Simulation summary

| compound | case | method | shortest bond from adsorbate C to surface Ir [Å] | longest C-C bond length within the adsorbate [Å] | C-H bond length within the adsorbate [Å] | C-O bond length within the adsorbate [Å] |
|---|---|---|---|---|---|---|
| adsorbed CCHCO on Ir(111) with preadsorbed CH3C at 4.8 per nm² | A = 1.03 nm² | rev-vdW-DF2 | 1.98 | 1.51 | 1.10 | 1.22 |